methylated amorphous SiO2 (a model of SiOCH), with 2.8 Si-CH3 and 1.4 OH per nm², reaction Ru(tmm)(CO)3 → Ru(tmm)(CO)2* + CO (Ru(tmm)(CO)3 = tricarbonyl(trimethylenemethane)ruthenium) at a full inhibitor layer of (3-aminopropyl)triethoxysilane (bound by APTES + H* → SiC7H18NO2* + C2H6O; 0.7 per nm²), 1.45 nm² cell, gas at 10 Pa by transition-state theory on HSE06-D3(BJ)//r2SCAN+rVV10 (remark: not checked against measurements; one patch of a glass that a learned potential made; the slab may have a lower form; with estimated vibrations) → log10 of the rate constant of the reaction from the adsorbed state in s⁻¹ (250 °C) -5.5
(001)-oriented monoclinic HfO2 with an aminated surface of 3.8 NH2 bridges and 3.8 OH bridges per nm², reaction MoCl5 → MoCl4* + Cl*, supercell area 1.06 nm², p_gas = 10 Pa by transition-state theory on optB88-vdW//r2SCAN+rVV10 (remark: r2SCAN+rVV10 missed its lab check on sticking probabilities; a higher saddle may lie on the way; an unconfirmed saddle; the adsorbed molecule has a nearly broken bond; the saddle may be that of another motion; the slab has a lower form; with estimated vibrations) → log10 of the rate constant of the reaction from the adsorbed state in s⁻¹ (250 °C) 12.2
bare Ru(0001), reaction [C3H3N2]* + Ru(tmm)(CO)3 → [C3H3N2]Ru(tmm)(CO)2* + CO (Ru(tmm)(CO)3 = tricarbonyl(trimethylenemethane)ruthenium) at a full inhibitor layer of imidazole (bound by imidazole → C3H3N2* + ½ H2; 4.4 per nm²), less one molecule per cell,, 1.57 nm² cell, gas at 10 Pa by transition-state theory on rev-vdW-DF2//r2SCAN+rVV10 (remark: not checked against measurements; from a constrained structure, not a true saddle; other bonds change too; the top may be a constrained point on the way into the layer; with estimated vibrations) → log10 of the rate constant of the reaction from the adsorbed state in s⁻¹ (250 °C) -3.6
bare W(110), reaction Ru(tmm)(CO)3 → Ru(tmm)(CO)2* + CO* (Ru(tmm)(CO)3 = tricarbonyl(trimethylenemethane)ruthenium) at a full inhibitor layer of butanal (bound by butanal → C4H7O* + ½ H2; 4.0 per nm²), less one molecule per cell,, 1.48 nm² cell, gas at 10 Pa by transition-state theory on optB88-vdW//r2SCAN+rVV10 (remark: not checked against measurements; from a constrained structure, not a true saddle; the inhibitors move aside, over an unknown barrier; the rate leaves out the wait in a deeper state, so may be far too fast; the top may be a constrained point on the way into the layer; the top may be too high; with estimated vibrations) → log10 of the rate constant of the reaction from the adsorbed state in s⁻¹ (250 °C) -2.0, log10 of the reverse rate constant in s⁻¹ (250 °C) -12.4, log10 of the reaction probability per collision (250 °C) -10.4
TiN(100) (clean surface), reaction [C5H4N]* + Mo(CO)6 → [C5H4N]Mo(CO)5* + CO at a full inhibitor layer of pyridine (bound by pyridine → C5H4N* + ½ H2; 4.5 per nm²), less one molecule per cell,, supercell area 1.78 nm², p_gas = 10 Pa by transition-state theory on optB88-vdW//r2SCAN+rVV10 (remark: not checked against measurements; from a constrained structure, not a true saddle; its electronic state is in doubt; with estimated vibrations) → log10 of the rate constant of the reaction from the adsorbed state in s⁻¹ (250 °C) -29.2
clean (111) facet of Cu, reaction [C6H5S]* + Ru(tmm)(CO)3 → [C6H5S]Ru(tmm)(CO)2* + CO (Ru(tmm)(CO)3 = tricarbonyl(trimethylenemethane)ruthenium) at a full inhibitor layer of benzenethiol (bound by PhSH → C6H5S* + ½ H2; 5.4 per nm²), supercell area 1.48 nm², p_gas = 10 Pa by transition-state theory on optB88-vdW//r2SCAN+rVV10 (remark: not checked against measurements; from a constrained structure, not a true saddle; with estimated vibrations) → log10 of the rate constant of the reaction from the adsorbed state in s⁻¹ (250 °C) -81.0